Calculated properties

At the HISS level, BaScSiF (P4/nmm) (-1.5% biaxial strain in the (100) plane) shows a strain energy per atom of 3.388 meV/atom and a mean in-plane stress σ_∥ (positive = tensile) of -1.473 GPa.

According to PET-OMat-S (machine-learned potential), LaRh3Al2 (P6/mmm) has an elastic modulus C44 of 63.13 GPa, a Poisson's ratio (Voigt–Reuss–Hill average) of 0.280, a longitudinal acoustic velocity (polycrystalline average) of 5.321 km s⁻¹, a polycrystalline transverse sound velocity of 2.940 km s⁻¹ and a Debye temperature Θ_D from the average sound velocity of 373.9 K.